Computed values

Y₃RuCu (Pmmn, No. 59) by r2SCAN meta-GGA → free-carrier plasma frequency 2.89 eV, root mean square (RMS) electron velocity on the Fermi surface 2.91 ×10⁵ m/s, ρλ 18.3 ×10⁻¹⁶ Ω m², ħω_p,min 2.61 eV, largest intraband plasma frequency 3.08 eV, electrical resistivity times electron mean free path (ρ·λ) for transport along the best axis 16.7 ×10⁻¹⁶ Ω m²
SrZn₂Bi₂ (Fmmm, No. 69) by r2SCAN+rVV10 → free-carrier plasma frequency 5.98 eV, root mean square (RMS) electron velocity on the Fermi surface 12.4 ×10⁵ m/s, ρλ 18.5 ×10⁻¹⁶ Ω m², ħω_p,min 1.48 eV, largest intraband plasma frequency 7.28 eV, electrical resistivity times electron mean free path (ρ·λ) for transport along the best axis 12.8 ×10⁻¹⁶ Ω m²